First-principles data

compound, space group, system, functional, result
NaLaIn2Cl6, R3, -, GGA-PBEsol, lowest optical phonon frequency at Γ (imaginary shown as negative) 43.15 cm^-1; average ε_∞ 3.532; orientationally averaged refractive index in the long-wavelength limit 1.879; Δn (n_e − n_o) -0.024
HfNbCr4, F-43m, -, HSE, "isotropic Poisson ratio (VRH) 0.364; longitudinal wave speed c_L in a polycrystal 5.910 km/s; speed of sound (shear waves, polycrystal) 2.729 km/s; elastic-constant Debye temperature T_D 380.1 K"
hexagonal GaP, -, +0.75% biaxial strain in the (10-10) plane, optB88-vdW, strain energy 1.126 meV/atom; direction-averaged in-plane stress σ_ip (positive for tension) 1.275 GPa
ZrWSn2Se8, C2/m, -, r²SCAN, "ρ_calc 5.926 g cm⁻³; average nearest-neighbour interatomic distance 2.614 angstrom; length of lattice vector a 13.25 angstrom; length of lattice vector b 7.780 angstrom; cell length c 7.435 angstrom; ∠(a, c) of the conventional cell 123.2 °"